Simulation summary

formula; system; functional; remark; result
the reaction cyclo[CH2CH2CH2CH2CH2CH2]* → cyclo[CH2CH2CH2CH2CH2CH]* + H* on Rh(100); -; harmonic transition-state theory on RPBE//rev-vdW-DF2; the reactant is unbound in this method, so this means little; "log10 of the forward rate constant in s⁻¹ at 200 °C 6.0; log10 of the forward rate constant in s⁻¹ at 300 °C 7.1; log10 of the forward rate constant in s⁻¹ at 400 °C 7.9"
the reaction CHC(O)CHC(CH)O* + O* → CHC(O)CC(CH)O* + OH* on Ir(100); -; harmonic transition-state theory on rev-vdW-DF2; this method missed its lab check on barriers; "log10 of the forward rate constant in site⁻¹ s⁻¹ at 200 °C and unit coverages -2.4; log10 of the forward rate constant in site⁻¹ s⁻¹ at 300 °C and unit coverages 0.3; log10 of the forward rate constant in site⁻¹ s⁻¹ at 400 °C and unit coverages 2.2; log10(k_rev/s⁻¹) at 300 °C, per site at unit coverages -4.6"
bond-breaking step HCOOH* → HCOO* + H* on fluorine-precovered ruthenium (0001), 11.8 F nm⁻²; 1.02 nm² cell; harmonic transition-state theory on r2SCAN+rVV10//rev-vdW-DF2; the same calculation in rev-vdW-DF2 missed its lab check on clean surfaces' barriers; "log10 of the forward rate constant in s⁻¹ at 200 °C -4.2; log10 of the forward rate constant in s⁻¹ at 300 °C -1.3; log10 of the forward rate constant in s⁻¹ at 400 °C 0.7; log10(k_rev/s⁻¹) at 300 °C, per site at unit coverages 7.0; log10 of the reactive sticking coefficient at 300 °C, neglecting site blocking by the layer -6.0"
reaction Al(CH3)2(Cp)* → Al(CH3)(Cp)* + CH3* on Al-terminated D023-ZrAl3(110); -; harmonic transition-state theory on optB88-vdW//rev-vdW-DF2; "the same calculation in rev-vdW-DF2 missed its lab check on barriers; the saddle has no imaginary mode on a rigid slab"; "log10 of the forward rate constant in s⁻¹ at 200 °C 12.4; log10 of the forward rate constant in s⁻¹ at 300 °C 12.4; log10 of the forward rate constant in s⁻¹ at 400 °C 12.4; log10(k_rev/s⁻¹) at 300 °C, per site at unit coverages 10.4; log₁₀ of the surface reaction probability per collision from the gas phase at 300 °C 0.0"